Computed values

| Crystal | Symmetry | Case | Method | Remark | Result |
|---|---|---|---|---|---|
| α-cristobalite SiO2(101) with 4.9 single silanols per nm² | - | band of the Si-O stretch of OH bonded to Si (mixed with the bend of OH bonded to Si; motion of the slab's own bonds; the higher in wavenumber of 2 such; one mode per cell) at the reacting site before the step O-H* + Ir(MeCp)(chd) → O-Ir(chd)* + MeCpH (chd = 1,3-cyclohexadiene), 1.6 nm² cell | rev-vdW-DF2 | such values missed their lab check in r2SCAN+rVV10 | harmonic vibrational wavenumber ν̃ 941 1/cm |
| orthorhombic HfO2 | Pca21 | H–N defect pair (H_i–N_O), charge +2, at a 3-fold site of O, C1 symmetry, local vibrational mode: the highest of 4, mainly a stretch of N-H | RPBE at r2SCAN's lattice | - | ω_harm 3357 1/cm |